{"formula": "Y2Si2O7", "sg": "P21/m", "case": "Nb substituting for Si (site 2 of 2), 1 in 8", "xc": "GGA-PBEsol", "total spin magnetic moment of the cell [μ_B]": 1, "maximum local spin moment [μ_B]": 0.306}
{"formula": "orthorhombic lanthanum yttrium oxide", "sg": "Pnma, orthorhombic", "case": "Sr-on-Y substitution (SrY), 1-in-8 replacement", "xc": "GGA-PBEsol", "total spin magnetic moment of the cell [μ_B]": 0.969, "maximum local spin moment [μ_B]": 0.080}